First-principles data

Within r2SCAN+rVV10, the reaction Zr-O + NH3 → Zr-NH2 + H-O of one molecule with one Zr-O bond in amorphous ZrO2 (at one 2.05 Å bond picked as typical, with the attacked Zr bonded to 7 O, and the leaving O to 3 Zr at angles of 98° and 140° to the bond, with the molecule beside it, before it reacts) (remark: a learned potential made the glass; other bonds change too) is found to have a Bader charge on the attacked Zr atom of 2.65 e, a Bader charge of the leaving oxygen of -1.36 e, a Bader charge on the N atom of the molecule of -1.35 e and a QTAIM charge of the transferred H atom of 0.47 e.